Calculated properties

compound; space group; functional; remark; result
Sr2FeSnO6; P4/mmm; DFT (r2SCAN); -; site-averaged Fe spin moment (incl. induced contributions) 3.98 Bohr magnetons
Sr2MnHfSe5; Cmc21; DFT (r2SCAN); -; site-averaged Mn spin moment (incl. induced contributions) 4.92 Bohr magnetons
Ti₂Cu₂Tb₂Ba₂O₁₁; P4/mmm; DFT (r2SCAN); -; site-averaged Cu spin moment (incl. induced contributions) 0.62 Bohr magnetons
SrIrSbO6; P-31c; DFT (r2SCAN); -; site-averaged Ir spin moment (incl. induced contributions) 2 Bohr magnetons
Al₈Cr₄Dy; I4/mmm; DFT (r2SCAN); -; site-averaged Cr spin moment (incl. induced contributions) 2.97 Bohr magnetons
Rb2RhF6; P-3m1; DFT (r2SCAN); -; site-averaged Rh spin moment (incl. induced contributions) 1 Bohr magnetons
Fe₂Nd₂Si₂C; C2/m; DFT (r2SCAN); With all its spins parallel, the crystal lies 72 meV per spin above this order in r2SCAN, which is far less than in the model. So its spins don't follow the model, and none of these values can be relied on; site-averaged Fe spin moment (incl. induced contributions) 1.5 Bohr magnetons
MnBa₂SbO₆; I4/mmm; r2SCAN+U; -; site-averaged Mn spin moment (incl. induced contributions) 4 Bohr magnetons
AgFeSrP; P4/nmm; DFT (r2SCAN); -; site-averaged Fe spin moment (incl. induced contributions) 2.5 Bohr magnetons
orthorhombic CrVO4; Cmcm; r2SCAN+U; -; site-averaged Cr spin moment (incl. induced contributions) 3 Bohr magnetons
VCdCsBr₆; C2; r2SCAN+U+rVV10; -; site-averaged V spin moment (incl. induced contributions) 2 Bohr magnetons
V₂K₃Cl₉; P6₃/mmc; r2SCAN+U+rVV10; Some of its fitted couplings may be false, so none of these values can be relied on; site-averaged V spin moment (incl. induced contributions) 2 Bohr magnetons
MoLi₄Br₆F; F-43m; r2SCAN+U+rVV10; -; site-averaged Mo spin moment (incl. induced contributions) 3 Bohr magnetons
TiNaF₄; Pbcn; r2SCAN+U; -; site-averaged Ti spin moment (incl. induced contributions) 1 Bohr magnetons
RbCrP2O7; P21/c; r2SCAN+U; -; site-averaged Cr spin moment (incl. induced contributions) 3 Bohr magnetons
Ca2ZnRuO6; C2/m; DFT (r2SCAN); -; site-averaged Ru spin moment (incl. induced contributions) 1.98 Bohr magnetons